ωB97M-V//PBE0-D3(BJ) run on the gas-phase reaction Nb(NEtMe)5 → Nb(NHMe)(NEtMe)4 + C2H4 (remark: not checked against measurements) finished: enthalpy of activation, ΔH‡, at T = 298 K for one step = 293.7 kJ/mol, G_TS − G_reactants at 298 K and 1 bar, single step = 292 kJ/mol, G_TS − G_reactants at 500 K and 1 bar, single step = 290 kJ/mol, G_TS − G_reactants at 700 K and 1 bar, single step = 289 kJ/mol
PW6B95-D3(BJ)//ωB97X-D3(BJ) run on gas-phase reaction SiCl3(CH2CH2CH3) + Si(O)(OSiH3)3 → SiCl3(CH2CHCH3) + Si(OH)(OSiH3)3, second reactant: a molecular model of a non-bridging oxygen, which is an Si-O radical; surface modeled: silica (remark: not checked against measurements; a lower saddle may exist) finished: ΔH‡(298 K) relative to separated reactants on the doublet surface = -30.6 kJ/mol
ωB97M-V//ωB97X-D3(BJ) run on gas-phase protolysis Ni(CH2CHCH2)Cp + HCOOH → Ni(CH2CHCH2)(HCOO) + CpH (remark: this method missed its lab check on activation energies; part of the path wasn't followed, so the barrier may be higher) finished: activation enthalpy ΔH‡ at 298 K for the singlet pathway from isolated reactants = 59.1 kJ/mol
CCSD(T)//PBE0-D3(BJ) run on gas-phase reaction GeMe3(OtBu) → GeMe3(OH) + Me2C=CH2 (remark: not checked against measurements) finished: enthalpy of activation, ΔH‡, at T = 298 K for one step = 250.6 kJ/mol
ωB97M-V//PBE0-D3(BJ) run on the gas-phase reaction SiI3OC(CH3)(CHC(CH3)(O)) → CH3C(O)CHCCH2 + SiI3OH (remark: this method missed its lab check on main-group barriers) finished: ΔH‡ at 298 K for one step = 306.5 kJ/mol
CCSD(T)//PBE0-D3(BJ) run on gas-phase reaction SiH3(NEt2) + H2O → SiH2(NEt2)(OH) + H2 (remark: not checked against measurements; the barrier from the reactants' complex may be much higher) finished: enthalpy of activation, ΔH‡, at T = 298 K for a single step, with separated reactants as the zero of enthalpy = 131.2 kJ/mol
r2SCAN-D4//ωB97X-D3(BJ) run on the gas-phase ligand exchange MoO2F2 + Si2H6 → MoH(O)2F + SiH3SiH2F (remark: not checked against measurements) finished: activation enthalpy ΔH‡ at 298 K for the singlet pathway from isolated reactants = 68.5 kJ/mol
CCSD(T)//PBE0-D3(BJ) run on gas-phase reaction Al(OiPr)3 + NH3 → Al(NH2)(OiPr)2 + iPrOH (remark: not checked against measurements; the saddle lies below the separated products; the reactants first form a complex; the barrier from the reactants' complex may be much higher) finished: enthalpy of activation, ΔH‡, at T = 298 K for a single step, with separated reactants as the zero of enthalpy = -30.6 kJ/mol
r2SCAN-D4//ωB97X-D3(BJ) run on gas-phase reaction Ru(C2H5)Cp(CO)2 + SiH(NH2)3 → RuHCp(CO)2 + Si(NH2)3(CH2CH3), second reactant: a molecular model of a hydride on nitride; surface modeled: silicon nitride (remark: not checked against measurements; part of the path wasn't followed, so the barrier may be higher) finished: activation enthalpy ΔH‡ at 298 K for the singlet pathway from isolated reactants = 157.8 kJ/mol
CCSD(T)//PBE0-D3(BJ) run on the gas-phase reaction Al(iPr-amd)(C2H5)2 → AlH(iPr-amd)(C2H5) + C2H4, iPr-amd: N,N'-diisopropylacetamidinate (remark: the same calculation in ωB97M-V missed its lab check on main-group barriers) finished: ΔH‡ at 298 K for one step = 214.9 kJ/mol
PW6B95-D3(BJ)//ωB97X-D3(BJ) run on gas-phase reaction Si(OCH3)3(CH2CH2CH3) + HOSiH2OSiH2OH → Si(OCH3)2(CH2CH2CH3)(OSiH2OSiH2OH) + CH3OH, path: proton relay through the neighboring OH; second reactant: a molecular model of a pair of neighbouring silanols; surface modeled: silica (remark: not checked against measurements; the direct proton transfer may be lower) finished: activation enthalpy ΔH‡ at 298 K for the singlet pathway from isolated reactants = 71.2 kJ/mol
ωB97M-V//ωB97X-D3(BJ) run on gas-phase oxidative-addition pathway from Ru(CO)4 + CH3OH to RuH(CH3O)(CO)4 (remark: this method missed its lab check on activation energies) finished: activation enthalpy ΔH‡ at 298 K for the singlet pathway from isolated reactants = 61.5 kJ/mol
ωB97M-V//PBE0-D3(BJ) run on gas-phase reaction Al(nPr)Cl2 → AlHCl2 + propene (remark: this method missed its lab check) finished: enthalpy of activation, ΔH‡, at T = 298 K for one step = 135.9 kJ/mol, G_TS − G_reactants at 298 K and 1 bar, single step = 141 kJ/mol, G_TS − G_reactants at 500 K and 1 bar, single step = 144 kJ/mol, G_TS − G_reactants at 700 K and 1 bar, single step = 146 kJ/mol
ωB97M-V//PBE0-D3(BJ) run on the gas-phase reaction SiI3OCH3 → SiIOCH3 + I2 (remark: this method missed its lab check on main-group barriers; the program warned about an electronic state) finished: ΔH‡ at 298 K for one step = 309.2 kJ/mol
PBE0-D3(BJ)//ωB97X-D3(BJ) run on the gas-phase reaction MoH2Cp2 + SiF(OSiH3)3 → MoHCp2F + SiH(OSiH3)3, second reactant: a molecular model of a fluoride; surface modeled: silica (remark: not checked against measurements) finished: activation enthalpy ΔH‡ at 298 K for the singlet pathway from isolated reactants = 174.8 kJ/mol
PW6B95-D3(BJ)//ωB97X-D3(BJ) run on gas-phase oxidative addition CoCp(CO) + SiH2Cl2 → Co(SiH2Cl)CpCl(CO) (remark: the same calculation in ωB97M-V missed its lab check on activation energies) finished: H(TS) − H(separated reactants) at 298 K on the triplet (S = 1) surface = 36.7 kJ/mol
PBE0-D3(BJ) run on gas-phase reaction SnH3(NiPr2) → SnH3(NHiPr) + propene (remark: not checked against measurements) finished: enthalpy of activation, ΔH‡, at T = 298 K for one step = 246.7 kJ/mol, entropy of activation at 298 K and 1 bar (one step) = -1 J/(mol K)
ωB97M-V//ωB97X-D3(BJ) run on the gas-phase oxidative addition Pt(CH3)2(CO)2 + SiH4 → PtH(SiH3)(CH3)2(CO)2 (remark: this method missed its lab check on activation energies) finished: activation enthalpy ΔH‡ at 298 K for the singlet pathway from isolated reactants = 83.1 kJ/mol
r2SCAN+rVV10//PBE0-D3(BJ) run on gas-phase reaction AlH2Cp → AlH + CpH (remark: the same calculation in ωB97M-V missed its lab check on main-group barriers; the saddle lies below the separated products; a bond opens before this saddle, over an unknown barrier) finished: ΔH‡ at 298 K for one step = 196.2 kJ/mol
ωB97M-V//ωB97X-D3(BJ) run on gas-phase reaction Si(CH3)3(OCH3) + Si(OH)(CH3)(OSiH3)2 → Si(CH3)(OSiH3)2(OSi(CH3)3) + CH3OH, second reactant: a molecular model of a silanol beside a methyl; surface modeled: a low-k organosilicate (remark: not checked against measurements) finished: activation enthalpy ΔH‡ at 298 K for the singlet pathway from isolated reactants = 89.9 kJ/mol
ωB97M(2)//PBE0-D3(BJ) run on gas-phase reaction SiHMe3 + HF → SiMe3F + H2 (remark: not checked against measurements; the barrier from the reactants' complex may be much higher) finished: enthalpy of activation, ΔH‡, at T = 298 K for a single step, with separated reactants as the zero of enthalpy = 119.6 kJ/mol
ωB97M-V//PBE0-D3(BJ) run on gas-phase reaction In(OiPr)3 + NH3 → In(NH2)(OiPr)2 + iPrOH (remark: not checked against measurements; the saddle lies below the separated products; the reactants first form a complex; the barrier from the reactants' complex may be much higher) finished: enthalpy of activation, ΔH‡, at T = 298 K for a single step, with separated reactants as the zero of enthalpy = -37.3 kJ/mol, activation Gibbs energy ΔG‡ at 298 K and 1 bar for a single step, with separated reactants as the zero of energy = 7 kJ/mol, activation Gibbs energy ΔG‡ at 500 K and 1 bar for a single step, with separated reactants as the zero of energy = 38 kJ/mol, activation Gibbs energy ΔG‡ at 700 K and 1 bar for a single step, with separated reactants as the zero of energy = 67 kJ/mol
PW6B95-D3(BJ)//ωB97X-D3(BJ) run on gas-phase ligand exchange Cu(acac)2 + SiH3N(CH3)2 → Cu(N(CH3)2)(acac) + SiH3OC(CH3)(CHC(CH3)(O)), acac: acetylacetonate (remark: not checked against measurements; the saddle lies below the separated products) finished: ΔH‡(298 K) relative to separated reactants on the doublet surface = 66.0 kJ/mol
CCSD(T)//PBE0-D3(BJ) run on gas-phase reaction AlH2(NHMe) → AlH3 + HN=CH2 (remark: not checked against measurements; the saddle lies below the separated products) finished: enthalpy of activation, ΔH‡, at T = 298 K for one step = 165.0 kJ/mol